At the optB88-vdW level, a tetragonal Ga2AlSbAs2(100) slab in No. 119 (d_slab = 6.2 Å) shows a valence band maximum below the vacuum level of 4.92 eV.
At the DFT-r2SCAN level, a rhombohedral CdBe4S3Se2(11-20) slab in No. 160 (d_slab = 3.6 Å) shows a valence band maximum below the vacuum level of 6.70 eV.
At the DFT-PBE level, a rutile-type magnesium fluoride(100) slab (d_slab = 9.4 Å) shows a valence band maximum below the vacuum level of 9.51 eV.
At the DFT-r2SCAN level, a monoclinic In2GaAsP2(010) slab in No. 9 (d_slab = 12.3 Å) shows a valence band maximum below the vacuum level of 5.38 eV.
According to rev-vdW-DF2, a germanium disulfide-II(110) slab (d_slab = 7.9 Å) has a valence band maximum below the vacuum level of 6.33 eV.
At the DFT-PBEsol level, an orthorhombic InGaAlP3(010) slab in No. 44 (d_slab = 6.0 Å) shows a valence band maximum below the vacuum level of 5.37 eV.
At the DFT-PBE level, a trigonal MgZnO2(11-20) slab in No. 156 (d_slab = 4.9 Å) shows a valence band maximum below the vacuum level of 5.59 eV.
At the DFT-r2SCAN level, a tetragonal Ca3CdO4(110) slab in No. 123 (d_slab = 7.1 Å) shows a valence band maximum below the vacuum level of 4.28 eV.